Simulation summary

1. tetragonal PdZn6Co in P4/mmm, under 15 GPa: DFT-r2SCAN ΔV/V0 -8.524 %
2. tetragonal CuO2 in P4_2/mnm: r2SCAN+rVV10 (remark: doubtful: it includes the strain energy of another functional's geometry) total energy with respect to the Cmcm structure -91.67 meV atom⁻¹
3. hexagonal Ga4Se3S in P6_3mc, under 6 GPa: rev-vdW-DF2 electron effective mass m* 0.35 m0
4. tetragonal Pb4HgSSe4 in I4/m: rSCAN calculated min. direct gap 1.113 eV